According to r2SCAN, tetragonal ReTaW (space group P4mm, No. 99) has a volume of 16.1 Å³ per atom. According to r2SCAN+U, tetragonal AsCrMnO$_{6}$ (space group P4$_{2}$nm, No. 102) has a calculated band gap of 0.75 eV. According to HSE06, Th2MgC2Cl2 (space group R-3m) has a calculated least direct gap of 1.85 eV. According to PBEsol, tetragonal RuTi$_{2}$Zr (space group P4/nmm, No. 129) has a net magnetic moment of 0.00 μB per atom. According to r2SCAN, CoPt2Se4 (space group Fd-3m) has a formation energy of -0.31 eV per atom. According to r2SCAN, triclinic aluminium metaborate (space group P1, No. 1) has a net magnetic moment of 0.00 μB per atom. According to r2SCAN, hexagonal Al$_{2}$Hf$_{6}$Ni (space group P$\bar{6}$2m, No. 189) has a formation energy of -0.37 eV per atom. At the r2SCAN+rVV10 level, orthorhombic BaSe$_{5}$Th$_{2}$ (space group Pmc2$_{1}$, No. 26) shows a volume of 28.7 Å³ per atom. According to r2SCAN+U+rVV10, MnVO3(SO4) (space group P1) (element: Li) has a mean binding energy of Li in the voids of 3.83 eV per atom, a mean voltage on filling with Li of 3.83 V, a swelling on filling with Li of 5.1 %, a Li atoms taken up per formula unit of 1 and an energy above rivals once filled with Li of 61 meV per atom. According to r2SCAN+D4, SbAsO4 (space group C2/c) has a formation energy of -1.32 eV per atom. At the r2SCAN+rVV10 level, tetragonal Os$_{2}$P$_{2}$Tl (space group I4/mmm, No. 139) shows a volume of 20.3 Å³ per atom. At the r2SCAN+rVV10 fit to orders, Monte Carlo level, orthorhombic CrCs$_{2}$I$_{4}$ (space group Cmce, No. 64) shows a Curie temperature by the fit to orders of 282 K. At the r2SCAN level, cubic Fe$_{5}$Hf (space group F$\bar{4}$3m, No. 216) shows a density of 9.50 g/cm³, an energy above competing phases of -5 meV/atom, a cohesive energy of 5.08 eV/atom and a states at Fermi level of 0.38 per eV per atom. According to r2SCAN, MgMo3S4 (space group P-1) has a density of 5.16 g/cm³, an energy above competing phases of -16 meV/atom and a cohesive energy of 4.79 eV/atom. According to r2SCAN, rhombohedral LiNdO$_{2}$ (space group R$\bar{3}$m, No. 166) has a density of 5.55 g/cm³ and an energy above competing phases of 190 meV/atom. According to r2SCAN+rVV10, Ba3AsI3 (space group R3c) has a formation energy of -1.90 eV per atom.